* Pt (Fm-3m), free-standing 0.98 nm diameter [110] nanowire, 14 atoms per repeat: DFT-PBEsol Fermi-level DOS per atom 1.23 states/(eV atom)
* H-loss channel forming Al(NH2)2⁻ in DEA to gaseous AlH(NH2)2: PBE0-D3(BJ)//ωB97X-D3(BJ) (remark: not checked against measurements) thermochemical onset at 0 K 2.57 eV
* gaseous ZrBr2, name: zirconium dibromide: r²SCAN-D4//ωB97X-D3(BJ) (remark: not checked against measurements) adiabatic ionization energy (AIE) 7.10 eV, vertical electron affinity 1.30 eV
* bare W(110), reaction HfCp(NMe2)3 → C11H22HfN3* + H* (by C-H scission; HfCp(NMe2)3 = (cyclopentadienyl)tris(dimethylamido)hafnium) at a full inhibitor layer of pyridine (bound by pyridine → C5H4N* + ½ H2; 4.7 per nm²), less one molecule per cell,, 1.48 nm² cell: r²SCAN+rVV10 (remark: the inhibitors move aside, over an unknown barrier) Bader charge on the reacting W atom in the transition state 0.32 e, Bader charge on the reacting C atom in the transition state 0.51 e, Bader charge on the reacting H atom in the transition state -0.26 e